Calculated properties

compound, space group, method, Pekar factor 1/ε∞ − 1/ε_0
Na3CaFe2(PO4)3, R-3c, "r2SCAN+U, with HSE06's ε∞", 0.271